r²SCAN+rVV10 gives Ba2MgAlTe5 (Cmc21) a shortest Al–Te distance of 2.58 Å, a shortest Mg–Te distance of 2.82 Å and a shortest Ba–Te distance of 3.41 Å. r²SCAN+rVV10 gives Cs3Gd2Br9 (R-3c) a shortest Gd–Br distance of 2.73 Å and a shortest Cs–Br distance of 3.81 Å. r²SCAN+U gives RhMoO4 (I4_1md, #109) a shortest Mo–O distance of 1.94 Å and a shortest Rh–O distance of 1.99 Å. r²SCAN+rVV10 gives Sb2TeI (R-3m, #166) a closest Sb–Sb contact distance of 2.90 Å, a shortest Sb–Te distance of 2.97 Å and a shortest Sb–I distance of 3.20 Å. r²SCAN+rVV10 predicts that C13H13N3O6 (P-1, #2) has a shortest H–N distance of 1.03 Å, a shortest C–H distance of 1.08 Å, a shortest C–O distance of 1.22 Å, a shortest O–N distance of 1.22 Å and a closest C–C contact distance of 1.38 Å. r²SCAN predicts that V4Cr2Si3C3 (C2/c, #15) has a shortest Cr–C distance of 1.99 Å, a shortest V–C distance of 2.02 Å and a shortest Cr–Si distance of 2.47 Å. r²SCAN gives Y2C (Cmcm) a shortest Y–C distance of 2.40 Å. r²SCAN+rVV10 predicts that C20H30Se (C2, #5) has a shortest C–H distance of 1.09 Å, a closest C–C contact distance of 1.34 Å and a shortest C–Se distance of 1.98 Å. r²SCAN predicts that Cu3Mn4S8 (Cm, #8) has a shortest Cu–S distance of 2.22 Å and a shortest Mn–S distance of 2.33 Å. r²SCAN+U predicts that Ba2Cu2PtO6 (Cm, #8) has a shortest Cu–O distance of 1.83 Å, a shortest Pt–O distance of 2.00 Å and a shortest Ba–O distance of 2.68 Å. r²SCAN predicts that TaCoRhZn (F-43m, #216) has a shortest Co–Zn distance of 2.62 Å and a shortest Ta–Rh distance of 2.62 Å. r²SCAN predicts that Pt4GaBi5 (C2/m, #12) has a shortest Pt–Ga distance of 2.54 Å and a shortest Pt–Bi distance of 2.78 Å. r²SCAN predicts that V3Mn8Al (P3m1) has a closest Mn–Mn contact distance of 2.35 Å, a shortest V–Mn distance of 2.67 Å and a shortest Mn–Al distance of 2.74 Å. r²SCAN predicts that CuAsP (P2_1/c, #14) has a closest P–P contact distance of 2.21 Å, a shortest Cu–P distance of 2.23 Å and a shortest As–P distance of 2.33 Å. r²SCAN predicts that CaAg3Zn (I4mm) has a shortest Ag–Zn distance of 2.52 Å and a shortest Ca–Ag distance of 3.20 Å. r²SCAN+rVV10 gives C11H12O3 (P2_1, #4) a shortest C–H distance of 1.08 Å, a shortest C–O distance of 1.20 Å and a closest C–C contact distance of 1.46 Å. r²SCAN+rVV10 predicts that InSn2Bi (R3m, #160) has a shortest In–Sn distance of 3.02 Å and a shortest Sn–Bi distance of 3.17 Å. r²SCAN+rVV10 predicts that C8H8CuN6O4 (P21/c) has a shortest N–H distance of 1.02 Å, a shortest C–H distance of 1.08 Å, a shortest C–N distance of 1.16 Å, a shortest O–N distance of 1.24 Å, a shortest C–O distance of 1.33 Å and a shortest Cu–N distance of 1.95 Å. r²SCAN predicts that Ca2LaGa6 (P6/mmm, #191) has a closest Ga–Ga contact distance of 2.44 Å, a shortest Ca–Ga distance of 3.32 Å and a shortest La–Ga distance of 3.32 Å. r²SCAN+U gives K2CuF4 (I4/mmm) a shortest Cu–F distance of 1.91 Å and a shortest K–F distance of 2.61 Å. r²SCAN predicts that CaMgGe2S6 (C2/c, #15) has a shortest Ge–S distance of 2.16 Å, a shortest Mg–S distance of 2.48 Å and a shortest Ca–S distance of 2.77 Å. r²SCAN predicts that Sc2Mg2Tc (I4/mmm, #139) has a shortest Sc–Tc distance of 2.78 Å and a closest Mg–Mg contact distance of 3.09 Å. r²SCAN predicts that Ta4Nb5Mo (P4/mmm) has a shortest Nb–Mo distance of 2.80 Å and a shortest Ta–Nb distance of 2.85 Å. r²SCAN predicts that PtAgAu2Sn6 (P2_1/c, #14) has a shortest Pt–Sn distance of 2.68 Å, a shortest Au–Sn distance of 2.73 Å and a shortest Ag–Sn distance of 2.82 Å. r²SCAN+rVV10 predicts that PuHICl (R3m, #160) has a shortest Pu–H distance of 2.30 Å, a shortest Pu–Cl distance of 2.85 Å and a shortest H–I distance of 3.13 Å. r²SCAN gives Sc2Mg5Al (Amm2, #38) a shortest Sc–Al distance of 3.00 Å, a closest Mg–Mg contact distance of 3.06 Å and a shortest Sc–Mg distance of 3.06 Å. r²SCAN predicts that Er2Ni2Ga (Immm, #71) has a closest Ni–Ni contact distance of 2.45 Å, a shortest Ni–Ga distance of 2.51 Å and a shortest Er–Ni distance of 2.79 Å. r²SCAN+U+rVV10 predicts that CsTlV2Br8 (R-3, #148) has a shortest V–Br distance of 2.38 Å, a shortest Tl–Br distance of 3.29 Å and a shortest Cs–Br distance of 3.74 Å. r²SCAN+rVV10 gives Na2NpCl5 (Cmcm, #63) a shortest Np–Cl distance of 2.67 Å and a shortest Na–Cl distance of 2.71 Å. r²SCAN gives ordered Sc2Ga2.5Al0.5 (P4/m, #83) a closest Ga–Ga contact distance of 2.48 Å, a shortest Ga–Al distance of 2.61 Å and a shortest Sc–Ga distance of 2.79 Å. r²SCAN predicts that Sr2CaF7 (C2/m, #12) has a shortest Ca–F distance of 2.30 Å, a closest F–F contact distance of 2.43 Å and a shortest Sr–F distance of 2.48 Å. r²SCAN predicts that PtVS2 (P6_3/mmc, #194) has a shortest Pt–S distance of 2.27 Å and a shortest V–S distance of 2.31 Å.